First-principles data

| crystal | space group | case | theory | lowest optical phonon at the zone centre (negative if imaginary) [cm⁻¹] |
|---|---|---|---|---|
| MgZnS2 | I-42d | +1% uniaxial strain along [110] | HISS | 108.7 |